{"compound": "ScAsO4", "space_group": "P21/c", "method": "PBEsol", "isotropic aggregate V_S [km s⁻¹]": 4.799, "Debye temperature Θ_D from the average sound velocity [K]": 726.3}